| Compound | Symmetry | Theory | Remark | Enthalpy of mixing ΔH_mix from the C2 end members Ga5N2As3 and Ga5N2Sb3 [meV/atom] |
|---|---|---|---|---|
| Ga5N2Sb2As | C2 | MS2 | doubtful: it includes the strain energy of another functional's geometry | 16.88 |